Calculated properties

[r²SCAN] (1 1 -1) AuBiCeSrO6 surface (No. 6): surface formation energy = 0.87 J/m2
[r²SCAN] (0 1 1) ordered Sn0.8Ge0.2 surface (No. 74): surface formation energy = 0.76 J/m2
[r2SCAN+rVV10] (0 0 1) SbTeBr surface (No. 62): surface formation energy = 0.28 J/m2
[r²SCAN] La2Mn2ThP2O4 (I4/mmm), (107) surface (remark: perhaps lowered by a distortion): surface formation energy = 1.67 J/m2
[r²SCAN] (1 1 0) MnCr7Si16 surface (No. 123): surface formation energy = 1.85 J/m2
[r²SCAN] (0 1 0) Al2GaScO6 surface (No. 33): surface formation energy = 1.79 J/m2
[r²SCAN] Al2V2O7 (P-1), (021) surface: surface formation energy = 1.03 J/m2
[r²SCAN] (01-15) ordered Rb4CI1.5Br1.5 surface (No. 166): surface formation energy = 0.17 J/m2
[r²SCAN] cubic perovskite BaMoO3 (Pm-3m), (210) surface: surface formation energy = 1.47 J/m2
[r²SCAN] (0 0 1) ReFe3O8 surface (No. 1) (remark: may be polar): surface formation energy = 0.39 J/m2
[r²SCAN] (21-30) wurtzite CdTe surface (No. 186): surface formation energy = 0.24 J/m2
[r2SCAN+rVV10] (21-30) SnHgNa2 surface (No. 194): surface formation energy = 0.55 J/m2
[r²SCAN] HoRuB2 (Pnma), (101) surface: surface formation energy = 1.90 J/m2
[r²SCAN] Mn2Cu3Ga (R-3m), (10-17) surface: surface formation energy = 1.82 J/m2
[r²SCAN] (0 1 0) NiK2As2 surface (No. 63), NM calculation: surface formation energy = 0.26 J/m2
[r²SCAN] (0 0 1) AlPd5Co2S2 surface (No. 139): surface formation energy = 0.84 J/m2